DFT results

Formula	Space group	System	Theory	Remark	Result
thermal ALD of PtSi on Si-terminated PtSi(011) (axes b < a < c) from Pt(CH3)3Cp, then SiH4, then H2	-	doses: 10 Pa for 2 s then 100 Pa for 10 s then 100 Pa for 10 s, with 5 s purges	a mean-field microkinetic model on rev-vdW-DF2 (worse than guessing on published processes)	this model missed its lab check; the model has no sink for the precursor's carbon, so any that stays limits growth; saturation is unsure, as dense layers rebuild the surface; no growth of PtSi, with solid SiC favoured; that may be false, as this functional puts deposition too far uphill	net Pt gain per ALD cycle at a substrate temperature of 100 °C 0.00 atoms/nm²; net Si gain per ALD cycle at a substrate temperature of 100 °C 0.00 atoms/nm²; net Pt gain per ALD cycle at a substrate temperature of 300 °C 0.00 atoms/nm²; net Si gain per ALD cycle at a substrate temperature of 300 °C 0.00 atoms/nm²
Al	Fm-3m	jump of one solute Ni atom into a neighboring Al vacancy, 2.83 Å jump with fractional vector 0, 0.5, 0.5	r²SCAN + a wind-force scattering model	this method missed its lab check	electromigration wind-force coefficient K, Z*_wind × ρ, with j parallel to the jump vector (negative = force in the direction of electron flow) -264 micro-ohm cm
antiparallel-stacked SnSe2 bilayer (interlayer sliding, AbC AcB → AbC BaC)	-	compressive normal stress of 8 GPa across the layers, letters run bottom to top, capital letters denote anions	LDA	the same calculation in r2SCAN+rVV10 missed its lab check	width of a shear domain wall in the Frenkel–Kontorova model 1.53 nm
substitutional Rh on the W site in amorphous W2C	-	unweighted average over sites	PBEsol on r²SCAN geometries	not checked against measurements; a learned potential made the glass; sites were chosen for an easy hop of the host's atom	E_b(solute–V_W), neighbouring pair, positive for attraction -0.19 eV; vacancy exchange barrier with a neighboring W vacancy 0.42 eV; Q − Q_self for the vacancy hop, with W as the self-diffusing atom (barrier difference less binding) -0.17 eV
the reaction AlF3* → AlF2* + F* on Al-terminated RuAl(100)	-	-	harmonic transition-state theory on RPBE//rev-vdW-DF2	-	200 °C forward rate constant, log10(k/s⁻¹) 1.3; 300 °C forward rate constant, log10(k/s⁻¹) 3.4; 400 °C forward rate constant, log10(k/s⁻¹) 4.9; log10 k_b (s⁻¹ per site, unit coverages) at 300 °C 7.7; log10 of the probability of reaction per surface impingement from the gas at 300 °C 0.0
bare CoSi2(111), ending in a Si-Co-Si trilayer	-	Cl atom (bonded to Hf; one of 2 alike) of intact adsorbed HfCl4, coverage 0.91 per nm²	r²SCAN ΔSCF on r²SCAN+rVV10 geometries	its lab check passed, but had no case like this; at best metastable, as a reacted form is lower	Cl 2p3/2 core-electron binding energy (CEBE) from E_F on a scale anchored to one measured line 198.24 eV
a-Si2N2O	-	one triplet O2 molecule, lowest-energy solute site in one amorphous cell, centred 2.42 Å from the nearest atom of the solute-free host, minimum solute–host separation r(O–O) = 2.54 Å	r²SCAN+rVV10	not checked against measurements; a learned potential made the glass; the search can miss sites where the gas takes an electron or reacts	ΔE_sol (free gas → dissolved state, negative if exothermic) 0.30 eV; E_sol(with ZPE) − E_sol(without ZPE) 0.05 eV
t-ZrO2 (100) slab in vacuum (P42/nmc, 8 cation layers)	-	3 O replaced with 3 NH per face per 37 Å² surface unit cell, indices based on a 3.6 × 3.6 × 5.2 Å unit cell	r²SCAN+rVV10	not checked against measurements; it may have no barrier to the lower form; sensitive to the arrangement of H; only metastable	magnitude of the vacuum potential step across the slab 0.09 eV
reaction of adsorbed cyclo[C(CHCH)CHCHCHCHCH] with adsorbed O to adsorbed cyclo[C(CHCH)CCHCHCHCH] and OH on Mo(321)	-	-	harmonic transition-state theory on RPBE//rev-vdW-DF2	the barrier may be too low, as DFT didn't follow the whole path; a lower minimum lies just before the saddle	log10 of the forward rate constant in s⁻¹ at 200 °C, per site at unit coverages -0.7; log10 of the forward rate constant in s⁻¹ at 300 °C, per site at unit coverages 1.7; log10 of the forward rate constant in s⁻¹ at 400 °C, per site at unit coverages 3.3
Q³ α-cristobalite SiO2(101) surface (4.9 SiOH nm⁻²)	-	band of the antisymmetric Si-Cl stretch of Cl bonded to Si (mixed with the skeletal bend at Si bonded to three Cl and O; 2 modes per cell) at the reacting site after the step Hf-O-H* + SiCl4 → Hf-O-SiCl3* + HCl (earlier: HfCl4 binds at O-H and loses Cl as HCl, then H2O replaces the grafted group's Cl with OH, releasing HCl (three times)), 1.6 nm² surface cell	GGA-PBEsol	not checked against measurements; a dipole slope is far from the other methods'; the product may have lower forms; rough, from few k-points	IR band intensity per simulation cell (sum over both field directions parallel to the surface) 340 km/mol
adsorbed atomic Al on the Zr-terminated surface of (10-10)-oriented P6/mmm Zr4Al3	-	lowest-energy termination, no surface reconstruction	RPBE	the same calculation in r2SCAN missed its lab check on pure metals' adatoms; uses lower magnetic states in which it wasn't relaxed	E_m (∥ [001]) 0.86 eV; total activation energy of diffusion (E_form + E_mig) in the [001] direction, stoichiometric crystal at 300 °C 1.48 eV; migration energy E_m for motion across [001] 1.09 eV; activation energy Q for diffusion transverse to [001], formation plus migration, at exact stoichiometry and 300 °C 1.72 eV
surface step TiI4* + SiH3* → TiI3* + SiH3I* on the Si/Ti-terminated (0001) face of Ti5Si3	-	-	harmonic transition-state theory on r²SCAN+rVV10//rev-vdW-DF2	the same calculation in rev-vdW-DF2 missed its lab check on barriers; run without spin, with rev-vdW-DF2's change with spin added; the program warned about an electronic state; an adsorbate has partly split	log10 k_b (s⁻¹ per site, unit coverages) at 300 °C -4.5